Computed values

compound	system	functional	reduction limit against Li [V]	capacity for Li of the first step of reduction [mAh/g]	oxidation limit against Li [V]	capacity for Li of the first step of oxidation [mAh/g]
natisite-type Li₂VSiO₅	metal: Li	r²SCAN+U	2.25	93	2.90	103